Simulation summary

compound & space group & case & method & result \\
\hline
kyawthuite (BiSbO4) & C2/c & (100) surface & r²SCAN & E_vac − E_VBM 5.62 eV \\
CaNi4O6 & Cmcm, no. 63 & (001) surface & r²SCAN & surface energy γ 1.47 J m⁻² \\